Computed values

Mg_Ti–V_O defect dipole at a (100) 180° ferroelectric domain wall in tetragonal PbTiO3, with a and b clamped to SrTiO3, charge 0, defect at (0.5, 0.5, 0.5) and (0.5, 0, 0.5) of the non-polar parent's cell, one defect per 65 Å² of wall | r²SCAN+rVV10 | d_min(Mg) at the lowest-energy domain-wall site: 1.94 Å | net atomic charge of Mg from Bader analysis, most stable site at the DW: 1.75 e | shortest bond length of Mg in the energetically favoured domain: 1.94 Å | net atomic charge of Mg from Bader analysis, preferred domain: 1.75 e